Computed values

substitutional fluorine impurity (F_O) in low-density (4.75 g cm⁻³) amorphous InGaZnO4, charge -1, as a fluoride ion, with two electrons trapped near it, with F bonded to Ga at 2.01 Å, Ga at 2.16 Å, Zn at 2.30 Å by DFT (r2SCAN) (remark: a learned potential made the glass) → highest harmonic wavenumber of the defect's atoms, with the host held 345 cm-1, Bader charge of that F -0.82 e
nitrogen substituting for oxygen in amorphous indium gallium zinc oxide (In:Ga:Zn = 2:3:1), charge -1, as a nitride ion, with N bonded to Ga at 1.84 Å, Ga at 1.88 Å, Ga at 2.08 Å, In at 2.14 Å by DFT (r2SCAN) (remark: a learned potential made the glass) → highest harmonic wavenumber of the defect's atoms, with the host held 825 cm-1, Bader charge of that N -1.64 e
N on O's site in amorphous In-Ga-Zn oxide (In:Ga:Zn = 1:3:2), charge -1, as a nitride ion, with N bonded to Ga at 1.83 Å, Ga at 1.83 Å, Ga at 1.84 Å by DFT (r2SCAN) (remark: a learned potential made the glass) → highest harmonic wavenumber of the defect's atoms, with the host held 793 cm-1, Bader charge of that N -1.64 e
nitrogen substituting for oxygen in amorphous indium gallium zinc oxide (In:Ga:Zn = 1:4:1), charge -1, as a nitride ion, with N bonded to Ga at 1.83 Å, Zn at 1.92 Å, In at 2.06 Å by DFT (r2SCAN) (remark: a learned potential made the glass) → highest harmonic wavenumber of the defect's atoms, with the host held 742 cm-1, Bader charge of that N -1.52 e
O interstitial in amorphous In-Ga-Zn-O (In:Ga:Zn = 3:2:1), charge -2, as an oxide ion, with O bonded to Ga at 1.84 Å, Zn at 1.90 Å, In at 2.04 Å by DFT (r2SCAN) (remark: a learned potential made the glass) → highest harmonic wavenumber of the defect's atoms, with the host held 667 cm-1, Bader charge of that O -1.28 e
F on O's site in amorphous In-Ga-Zn oxide (In:Ga:Zn = 2:1:1), charge +1, as a fluoride ion, with F bonded to Zn at 1.97 Å, Zn at 2.09 Å, In at 2.31 Å by DFT (r2SCAN) (remark: a learned potential made the glass) → highest harmonic wavenumber of the defect's atoms, with the host held 373 cm-1, Bader charge of that F -0.79 e
one added water molecule (whole or as two hydroxyls) in amorphous In-Ga-Zn oxide (In:Ga:Zn = 5:1:6), charge 0, as two hydroxyls, with O bonded to In at 2.18 Å, In at 2.29 Å, In at 2.34 Å, and O bonded to Zn at 1.98 Å, In at 2.18 Å by DFT (r2SCAN) (remark: a learned potential made the glass) → highest harmonic wavenumber of the defect's atoms, with the host held 3660 cm-1, mean Bader charge of that O -1.25 e
F interstitial in amorphous In-Ga-Zn-O (In:Ga:Zn = 1:3:6), charge: -1, species: fluoride, F neighbors: Zn 2.00 Å, Zn 2.19 Å, Zn 2.26 Å by DFT (r2SCAN) (remark: a learned potential made the glass) → highest harmonic wavenumber of the defect's atoms, with the host held 320 cm-1, Bader charge of that F -0.81 e
interstitial Cl in amorphous In-Ga-O with an In/Ga atomic ratio of 1/2, charge -1, as a chloride ion, with Cl bonded to Ga at 2.33 Å by DFT (r2SCAN) (remark: a learned potential made the glass) → highest harmonic wavenumber of the defect's atoms, with the host held 279 cm-1, Bader charge of that Cl -0.68 e
single H2O inserted into amorphous In-Ga-Zn oxide (2:1:2 cation ratio) as an intact molecule or an OH pair, charge 0, as two hydroxyls, with O bonded to In at 2.19 Å, Zn at 2.24 Å, In at 2.28 Å, and O bonded to Zn at 2.07 Å, Zn at 2.15 Å, In at 2.23 Å by DFT (r2SCAN) (remark: a learned potential made the glass) → highest harmonic wavenumber of the defect's atoms, with the host held 3642 cm-1, mean Bader charge of that O -1.27 e
Cl on O's site in amorphous In-Ga-Zn oxide (In:Ga:Zn = 3:1:1), charge +1, as a chloride ion, with Cl bonded to Zn at 2.30 Å, In at 2.48 Å, Zn at 2.56 Å by DFT (r2SCAN) (remark: a learned potential made the glass) → highest harmonic wavenumber of the defect's atoms, with the host held 307 cm-1, Bader charge of that Cl -0.63 e
one added water molecule (whole or as two hydroxyls) in amorphous In-Zn oxide (In:Zn = 1:1), charge 0, as two hydroxyls, with O bonded to Zn at 1.99 Å, Zn at 2.10 Å, In at 2.30 Å, and O bonded to In at 2.15 Å, In at 2.23 Å by DFT (r2SCAN) (remark: a learned potential made the glass) → highest harmonic wavenumber of the defect's atoms, with the host held 3656 cm-1, mean Bader charge of that O -1.27 e
one N atom replacing one O atom in amorphous Ga-Zn oxide (Ga:Zn atomic ratio 2:1), charge -1, as a nitride ion, with N bonded to Ga at 1.83 Å, Ga at 1.91 Å, Zn at 1.94 Å, Zn at 2.20 Å by DFT (r2SCAN) (remark: a learned potential made the glass) → highest harmonic wavenumber of the defect's atoms, with the host held 801 cm-1, Bader charge of that N -1.58 e
fluorine substituting for oxygen in amorphous indium gallium zinc oxide (In:Ga:Zn = 5:1:3), charge: +1, species: fluoride, F neighbors: In 2.17 Å, In 2.21 Å, In 2.52 Å by DFT (r2SCAN) (remark: a learned potential made the glass) → highest harmonic wavenumber of the defect's atoms, with the host held 381 cm-1, Bader charge of that F -0.81 e
one N atom replacing one O atom in amorphous In-Zn oxide (In:Zn atomic ratio 1:2), charge -1, as a nitride ion, with N bonded to Zn at 1.90 Å, Zn at 2.05 Å, In at 2.08 Å, In at 2.10 Å by DFT (r2SCAN) (remark: a learned potential made the glass) → highest harmonic wavenumber of the defect's atoms, with the host held 640 cm-1, Bader charge of that N -1.47 e
Cl interstitial in amorphous In-Ga-Zn-O (In:Ga:Zn = 1:1:4), charge -1, as a chloride ion, with Cl bonded to Zn at 2.42 Å, In at 2.60 Å, Zn at 2.71 Å by DFT (r2SCAN) (remark: a learned potential made the glass) → highest harmonic wavenumber of the defect's atoms, with the host held 244 cm-1, Bader charge of that Cl -0.68 e